{"compound": "SnGeSi2O8", "space_group": "Pm", "system": "+0.8% uniaxial strain along [001]", "method": "DFT (PBEsol)", "harmonic mean of the directional hole effective masses [mₑ]": 1.411, "energy difference ΔE with respect to the unstrained lattice [meV/atom]": 0.360, "stress along the uniaxial loading direction (positive for tension) [GPa]": 1.719}
{"compound": "Ti4CN3", "space_group": "No. 123", "system": "uniaxial strain ∥ [001]: +2%", "method": "DFT (PBE)", "DOS within ~0.2 eV of EF [states/eV per atom]": 0.403, "energy difference ΔE with respect to the unstrained lattice [meV/atom]": 5.676, "stress along the uniaxial loading direction (positive for tension) [GPa]": 9.142}
{"compound": "Ti4TaNb2Al9", "space_group": "Pmmm", "method": "DFT (PBEsol)", "remark": "doubtful: it includes the strain energy of another functional's geometry", "formation energy per atom [eV/atom]": -0.33}
{"compound": "Ge3SiO8", "space_group": "R-3", "system": "-1.2% biaxial strain in the (0001) plane", "method": "rigid-ion Morse (force field)", "cell volume per atom [Å3/atom]": 8.6}
{"compound": "L12 Pt3Mn", "system": "ferromagnetic (110) planes stacked antiferromagnetically", "experiment": "Pt3Mn (Pm-3m): ordered moment 3.6 μB (for Mn)", "method": "DFT (PBE)", "DOS within ~0.4 eV of EF [states/eV per atom]": 0.847, "maximum spin magnetic moment on a single atom [Bohr magnetons]": 3.789, "energy referenced to the solution from a ferromagnetic initial guess [meV per Mn atom]": 19.73}
{"compound": "Mg2SnSiN4", "space_group": "No. 40", "method": "MACE-MPA-0 (machine-learned potential)", "cell volume per atom [Å3/atom]": 12.7}
{"compound": "sodium tantalum nitride NaTaN2", "space_group": "No. 166", "system": "+4.5% isotropic strain within the (0001) plane", "method": "DFT (PBEsol)", "εzz (z normal to the (0001) plane) [%]": -1.746}
{"compound": "CSi5N8", "space_group": "No. 82", "system": "uniaxial strain ∥ [001]: -1.5%", "method": "HSE06@PBE", "calculated minimum direct energy gap [eV]": 4.066}